crystal; symmetry; system; method; remark; result
trigonal NbMoSe3Te; P3m1; biaxially strained by -2% in the (0001) plane; rVV10; -; cell volume per atom 22.7 Å³/atom
tetragonal Cu2HgTiSe4; I-42m; -; GGA-PBEsol; without LO-TO splitting; highest-frequency Γ mode without LO–TO splitting 323 cm^-1